At the PBEsol ΔSCF on r2SCAN+rVV10 geometries level, a C atom (in C2H5Zn; bonded to 2 H, C and Zn) of the adsorbed product of the step ZnEt2 → ZnEt* + Et* on pristine ruthenium (0001) substrate (areal coverage of 0.99 per square nanometer) (remark: not checked against measurements; the product may have lower forms; a charge-transfer final state, so the main line may lie higher) shows a core-level C 1s binding-energy shift (relative to C bonded to 2 H, C and Zn in gaseous ZnEt2, after adding the adsorbate-free surface's work function) of -1.35 eV. According to r2SCAN ΔSCF on r2SCAN+rVV10 geometries, a C atom (in CHF2; bonded to H and 2 F, and to C of the surface) of reacted CF2 (turned into CHF2 (with H from the slab, on C)) on TMS-functionalized α-cristobalite SiO2(101) with 2.4 O-TMS and 2.4 OH per nm² (areal coverage of 0.61 per square nanometer) (remark: not checked against measurements; one of several forms of this termination; other products may be lower) has a core-level C 1s binding-energy shift (relative to C bonded to 2 F in gaseous CF2) of -3.29 eV, an initial-state part of the C 1s shift (relative to C bonded to 2 F in gaseous CF2) of -1.07 eV and a final-state (screening) part of the C 1s shift (relative to C bonded to 2 F in gaseous CF2) of -2.22 eV. At the r2SCAN ΔSCF on r2SCAN+rVV10 geometries level, a C atom (in C3H9Si; bonded to 3 H and Si; one of 3 alike) of reacted SiHMe3 (split into C3H9FSi (with F from the slab, with no bond to the surface) and H (on Si)) on fluorine-passivated Si(100)-2×1 surface with a single F on every dimer atom (areal coverage of 0.85 per square nanometer) (remark: not checked against measurements; other products may be lower) shows a core-level C 1s binding-energy shift (relative to C bonded to 3 H and Si in gaseous SiHMe3) of 0.09 eV, an initial-state part of the C 1s shift (relative to C bonded to 3 H and Si in gaseous SiHMe3) of 1.04 eV and a final-state (screening) part of the C 1s shift (relative to C bonded to 3 H and Si in gaseous SiHMe3) of -0.95 eV.